Computed values

ωB97M-V//r2SCAN+rVV10 gives CF₂ on fluorinated m-HfO₂(001) (7.6 bridging F/nm²) (intact molecule, surface coverage 0.95 nm^-2) (remark: not checked against measurements; one of several forms of this termination; the surface is metastable, as it has a lower form; at best metastable, as a reacted form is lower in r2SCAN+rVV10) an adsorption energy (negative if bound) of -1.11 eV.
r2SCAN+rVV10 predicts that SiPh(OMe)3 adsorbed on Mo(110), with half a layer of O in threefold hollows (2×1) (intact molecule, surface coverage 0.55 nm^-2) (remark: not checked against measurements) has an adsorption energy (negative if bound) of -1.72 eV.
HSE06-D3//r2SCAN+rVV10 predicts that NH₂ adsorbed on non-crystalline SiO₂ after drying, with strained, exposed Si atoms and 1.4 free OH per square nanometre (intact molecule, surface coverage 0.69 nm^-2) (remark: the same calculation in r2SCAN+rVV10 missed its lab check; one small patch, and a learned potential made the glass; the surface is metastable, as it has a lower form) has an adsorption energy (negative if bound) of -1.36 eV.
r2SCAN+rVV10 gives SiH3Cl adsorbed on Si(111), with one H on each top Si atom (coverage 0.87 per nm², intact) (remark: not checked against measurements) an adsorption energy (negative if bound) of -0.18 eV.
rev-vdW-DF2//r2SCAN+rVV10 predicts that HF on bare TiO₂ anatase (101) (intact molecule, surface coverage 0.86 nm^-2) (remark: not checked against measurements) has an adsorption energy (negative if bound) of -0.57 eV.
RPBE//rev-vdW-DF2 gives N₂(ads) on PhEt/Ru(0001) (PhEt coverage 1.3 nm⁻²) (1.59 nm² cell, PhEt: ethylbenzene) (remark: the same calculation in rev-vdW-DF2 missed its lab check on clean surfaces) an adsorption energy (negative if bound) of -0.25 eV.
rev-vdW-DF2//r2SCAN+rVV10 gives Ta(NtBu)(NMe2)3 adsorbed on hydroxylated α-Al2O3(0001), with 15.3 bridging OH per nm² (intact molecule, surface coverage 0.73 nm^-2) (remark: not checked against measurements) an adsorption energy (negative if bound) of -0.89 eV.
optB88-vdW//rev-vdW-DF2 gives Mo((CH3)3CN)2(N(CH3)2)2 adsorbed on Si-terminated tetragonal MoSi2(112) (remark: the same calculation in rev-vdW-DF2 missed its lab check) an adsorption energy (negative if bound) of -3.25 eV and a formation energy (against Mo(s), CH4(g), NH3(g) and H2(g)) of 6.87 eV.
vdW-DF2 gives hexafluorobutadiene adsorbed on TiN(111), with a full layer of O in the places of the next N, and H on one O in three (intact molecule, surface coverage 1.08 nm^-2) (remark: not checked against measurements; an idealized termination; at best metastable, as a reacted form is lower in r2SCAN+rVV10) an adsorption energy (negative if bound) of -0.62 eV.
RPA+rSE@PBEsol//r2SCAN+rVV10 gives acetylacetone (enol) adsorbed on hydroxylated monoclinic ZrO2(-111), with 4.5 bridging OH per nm² (intact molecule, surface coverage 0.75 nm^-2) (remark: not checked against measurements; at best metastable, as a reacted form is lower in r2SCAN+rVV10; a bond of the surface opens) an adsorption energy (negative if bound) of -1.29 eV.
ωB97M-V//r2SCAN+rVV10 gives the β-Si₃N₄(0001) surface bearing 6.0 OH and 6.0 NH per nm², with adsorbed Si₂H₆ (intact molecule, surface coverage 0.67 nm^-2) (remark: not checked against measurements; the surface is metastable, as it has a lower form) an adsorption energy (negative if bound) of -0.45 eV.
r2SCAN+rVV10//rev-vdW-DF2 predicts that BH₂OC(CF₃)(CHC(CF₃)(O)) on Cu(111) (remark: the same calculation in rev-vdW-DF2 missed its lab check; some starts fell apart, so it may be short-lived) has an adsorption energy (negative if bound) of -0.96 eV and a formation energy (against BH3(g), H2O(g), CH4(g), HF(g) and H2(g)) of 8.03 eV.